First-principles data

amorphous InGaZnO4 of low density (5.24 g/cm³), Ga atom (bonded to 4 O; 3.24 Å from the defect) at an O vacancy holding one H (charge +1; as H on metal; the missing O was bonded to 1 In and 2 Zn; nearest metals Zn at 1.8 Å, In at 2.2 Å, Zn at 2.9 Å, Ga at 3.1 Å and Ga at 3.2 Å) by LAK on r2SCAN geometries (remark: such values missed their lab check; a learned potential made the glass) → ⁷¹Ga quadrupole coupling constant (C_Q) -13.2 MHz